We ran PET-MAD-S 1.6 (machine-learned potential) on Ge₂SnS₃ (P-3m1) and found that its C44 is 52.23 GPa, its νH is 0.250, its speed of sound (longitudinal, polycrystalline) is 4.699 km s⁻¹, its transverse wave speed cT in a polycrystalline solid is 2.714 km s⁻¹ and its Debye characteristic temperature from elastic data is 322.6 K. We ran PBEsol on Mg₆SnSSe₆ (R3m) and found that its C33 is 118.5 GPa, its C44 is 44.67 GPa, its νH is 0.243, its speed of sound (longitudinal, polycrystalline) is 5.179 km s⁻¹, its transverse wave speed cT in a polycrystalline solid is 3.017 km s⁻¹ and its Debye characteristic temperature from elastic data is 362.6 K. We ran vdW-DF-cx on CsRb4CuSb2 (R-3m) and found that its calculated lowest direct band-gap energy E_dir is 1.254 eV. We ran r2SCAN on Pt2Cu3Al5 (P4/mmm) (+3.6% uniaxial strain along [110]) and found that its cell length a is 3.135 Å, its cell parameter along the c axis is 14.03 Å, its volumetric mass density is 8.626 g/cm³, its nearest-neighbor distance averaged over all atoms is 2.572 Å, its minimum first-shell coordination distance d_min of Al is 2.552 Å and its longest center-to-vertex distance in the Al coordination polyhedron is 3.135 Å.